{"formula": "Cu5Ag", "sg": "Pmmm", "xc": "r²SCAN", "stiffness matrix element C44 [GPa]": 86.2, "stiffness matrix element C55 [GPa]": 37.6, "stiffness matrix element C66 [GPa]": 82.3}
{"formula": "cubic Ca₁₂Bi₄N₃Se", "sg": "Im3̄m", "xc": "r2SCAN+rVV10", "stiffness matrix element C11 [GPa]": 110, "stiffness matrix element C12 [GPa]": 23.0, "stiffness matrix element C44 [GPa]": 36.4}
{"formula": "cubic CsGeBr₃", "sg": "Pm3̄m", "xc": "r2SCAN+rVV10", "stiffness matrix element C11 [GPa]": 61.0, "stiffness matrix element C12 [GPa]": 11.6, "stiffness matrix element C44 [GPa]": 12.2}
{"formula": "triclinic C₁₂H₁₆CuN₂O₈", "sg": "P1̄", "xc": "r2SCAN+rVV10", "stiffness matrix element C11 [GPa]": 36.0, "stiffness matrix element C12 [GPa]": 15.2, "stiffness matrix element C13 [GPa]": 37.0, "stiffness matrix element C22 [GPa]": 24.5, "stiffness matrix element C23 [GPa]": 25.8, "stiffness matrix element C33 [GPa]": 132}
{"formula": "monoclinic Ta₄MoSe₁₀", "sg": "Cm", "xc": "r2SCAN+rVV10", "stiffness matrix element C46 [GPa]": -23.7}
{"formula": "triclinic C₁₄H₁₂Cl₂N₂O", "sg": "P1̄", "xc": "r2SCAN+rVV10", "stiffness matrix element C11 [GPa]": 15.4, "stiffness matrix element C12 [GPa]": 10.1, "stiffness matrix element C13 [GPa]": 6.7, "stiffness matrix element C22 [GPa]": 22.0, "stiffness matrix element C23 [GPa]": 12.6, "stiffness matrix element C33 [GPa]": 28.1}
{"formula": "monoclinic CsCu₂IBrCl", "sg": "P2₁/m", "xc": "r2SCAN+rVV10", "stiffness matrix element C44 [GPa]": 15.5, "stiffness matrix element C55 [GPa]": 7.8, "stiffness matrix element C66 [GPa]": 12.2, "stiffness matrix element C15 [GPa]": 2.3, "stiffness matrix element C25 [GPa]": 2.6, "stiffness matrix element C35 [GPa]": 3.9}
{"formula": "orthorhombic BaCu(PO₄)F", "sg": "P2₁2₁2₁", "xc": "r²SCAN", "stiffness matrix element C44 [GPa]": 49.9, "stiffness matrix element C55 [GPa]": 44.0, "stiffness matrix element C66 [GPa]": 30.6}
{"formula": "monoclinic Ca(BF₄)F", "sg": "C2/c", "xc": "r²SCAN", "remark": "elastically unstable", "stiffness matrix element C44 [GPa]": -0.7, "stiffness matrix element C55 [GPa]": 35.4, "stiffness matrix element C66 [GPa]": 4.7, "stiffness matrix element C15 [GPa]": -23.0, "stiffness matrix element C25 [GPa]": -0.1, "stiffness matrix element C35 [GPa]": 9.7}
{"formula": "orthorhombic CoNi₅", "sg": "Amm2", "xc": "r²SCAN", "stiffness matrix element C11 [GPa]": 371, "stiffness matrix element C12 [GPa]": 130, "stiffness matrix element C13 [GPa]": 153, "stiffness matrix element C22 [GPa]": 398, "stiffness matrix element C23 [GPa]": 154, "stiffness matrix element C33 [GPa]": 370}
{"formula": "Ti4PN2", "sg": "Cmcm", "xc": "r²SCAN", "stiffness matrix element C44 [GPa]": 98.8, "stiffness matrix element C55 [GPa]": 148, "stiffness matrix element C66 [GPa]": 156}
{"formula": "triclinic C₁₀H₁₅N₃O₈", "sg": "P1", "xc": "r2SCAN+rVV10", "stiffness matrix element C24 [GPa]": -3.3, "stiffness matrix element C25 [GPa]": -7.4, "stiffness matrix element C26 [GPa]": 13.2, "stiffness matrix element C34 [GPa]": 1.8, "stiffness matrix element C35 [GPa]": -8.1, "stiffness matrix element C36 [GPa]": -1.1}